First-principles data

When α-MgSO4 is calculated with r²SCAN, the density is 3.02 g/cm³ and the cohesive energy is 4.79 eV/atom. When it is measured, the density is 2.93 g/cm³. When MgSO4 (phase not stated) is measured, the cohesive energy is 2708.1 kJ/mol (enthalpy of atomisation at 298 K).